Computed values

Y<sub>4</sub>C<sub>5</sub>(010)/c-BN(110); r2SCAN+rVV10 (remark: this method failed a lab check: work of separation); work of separation per unit area 2.24 J/m²
Im-3m W(110) on I41/amd WB(001), fit 2; r2SCAN+rVV10; work of separation per unit area 6.10 J/m²; minimum atom–atom distance between film and substrate 2.25 Å; work function difference (W minus WB) 0.376 eV
bcc W(100)/BAs(100), fit 3; r2SCAN+rVV10 (remark: this method failed a lab check: work of separation); work of separation per unit area 3.95 J/m²
Cu<sub>3</sub>NbSe<sub>4</sub>(110)/CdZnTe<sub>2</sub>(100) [zincblende (110)]; r2SCAN+rVV10; work of separation per unit area 0.515 J/m²; minimum atom–atom distance between film and substrate 2.47 Å; interfacial dipole energy 0.692 eV
PbBrF(001)/KHoS<sub>2</sub>(10-14); r2SCAN+rVV10; work of separation per unit area 0.483 J/m²; minimum atom–atom distance between film and substrate 2.95 Å; interfacial dipole energy 0.894 eV
P63/mmc WS2(0001) on Pnnm OsAs2(001); r2SCAN+rVV10; work of separation per unit area 0.738 J/m²; minimum atom–atom distance between film and substrate 2.37 Å; interfacial dipole energy -0.141 eV
Al(100)/WO<sub>3</sub>(001); r2SCAN+rVV10 (remark: this method failed a lab check: work of separation); work of separation per unit area 1.44 J/m²
Ag(100)/HfB<sub>2</sub>(10-11); r2SCAN+rVV10; work of separation per unit area 2.42 J/m²; minimum atom–atom distance between film and substrate 2.25 Å; work function difference (Ag minus HfB<sub>2</sub>) -0.0333 eV
Ta<sub>2</sub>C(10-10)/CaO(100); r2SCAN+rVV10 (remark: this method failed a lab check: work of separation); work of separation per unit area 1.29 J/m²
cubic ZnS(100)/cubic LaAlO<sub>3</sub>(100), fit 3; r2SCAN+rVV10; work of separation per unit area 1.28 J/m²; minimum atom–atom distance between film and substrate 1.90 Å; interfacial dipole energy 1.32 eV
BP(110)/SrN<sub>2</sub>O<sub>6</sub>(110); r2SCAN+rVV10; work of separation per unit area 0.679 J/m²; minimum atom–atom distance between film and substrate 1.52 Å; interfacial dipole energy 1.01 eV
Ta(110) in contact with ZrO<sub>2</sub>(001) (tetragonal zirconia structure); r2SCAN+rVV10 (remark: this method failed a lab check: a work of adhesion's change between two substrates); interface separation energy 2.72 J/m²; work of adhesion (capped at twice the metal surface energy) 2.72 J/m²; angle of contact 92.8 deg
ZrGeTe (2L); r2SCAN+rVV10 (remark: this method failed a lab check: work of separation); separation energy per unit area 0.478 J/m²
BaNbO<sub>3</sub>(110)/Mo<sub>3</sub>Ge(110); r2SCAN+rVV10; work of separation per unit area 2.31 J/m²; minimum atom–atom distance between film and substrate 1.93 Å; work function difference (BaNbO<sub>3</sub> minus Mo<sub>3</sub>Ge) -0.774 eV
MgO(100)/InN(11-20); r2SCAN+rVV10; work of separation per unit area 0.856 J/m²; minimum atom–atom distance between film and substrate 2.25 Å; interfacial dipole energy -0.591 eV
Sr<sub>3</sub>Ti<sub>2</sub>O<sub>7</sub>(001)/HgI<sub>2</sub>(001); r2SCAN+rVV10; work of separation per unit area 0.353 J/m²; minimum atom–atom distance between film and substrate 2.45 Å; interfacial dipole energy -1.17 eV